Simulation summary

Rh<sub>2</sub>Co<sub>5</sub> (space group R-3m) by PBEsol (remark: without LO-TO splitting) -> highest-frequency Γ mode without LO–TO splitting 288 1/cm
YCuP (space group P-6m2) by HISS -> density of states within about 0.2 eV of the Fermi energy 0.351 states/eV per atom, mean Fermi velocity ⟨v<sub>F</sub>⟩ 5.560 10⁵ m/s
Ba2CuO2F (space group R-3m), neutral Ba vacancy, 42-atom cell, from the pure elements by r2SCAN+D3(BJ)-ATM -> E<sub>form</sub> 6.72 eV
Mg<sub>3</sub>Ir<sub>2</sub>Ag (space group P4/mmm), (110) surface plane, film thickness 4.5 Å by MS-PBEl (remark: doubtful) -> density of states within about 0.2 eV of the Fermi energy 0.894 states/eV per atom
Ga<sub>2</sub>Al<sub>2</sub>NP<sub>3</sub> (space group P3m1), (11-20) surface plane, film thickness 7.3 Å by HSE12 (remark: doubtful: it includes the strain energy of another functional's geometry) -> specific surface energy 0.45 J m⁻²
Hf<sub>2</sub>ZrSe<sub>4</sub>Te<sub>2</sub> (space group Cm), 2D sheet, number of layers: 1 by HSE06+D3 -> electron affinity 4.76 eV
Nb<sub>2</sub>Al (space group I4/mcm), neutral point defect V<sub>Nb</sub>, 24-atom supercell by WC -> density of states within about 0.4 eV of the Fermi energy 0.784 states/eV per atom
1T-TiSe2 (space group P-3m1) by rVV10 -> density of states within about 0.4 eV of the Fermi energy 0.409 states/eV per atom
Mg2LaPt (space group Cmcm), (010) surface, 10.3 Å film by r2SCAN -> specific surface energy 0.91 J m⁻²
TiPd<sub>2</sub> (space group I4/mmm), substitutional vanadium on the Pd site, 1/18 substitution by r2SCAN+D3(BJ) (remark: doubtful: it includes the strain energy of another functional's geometry) -> ΔE<sub>sub</sub> 1.03 eV
Ga3As2Sb (space group Cmc21), (110) surface, 8.1 Å film by PBEsol -> ionisation energy 5.01 eV
GaAl5 (space group P-6m2), Cu substituting for Ga, 1 in 4 by r2SCAN+D3(BJ) -> ΔE<sub>sub</sub> -0.07 eV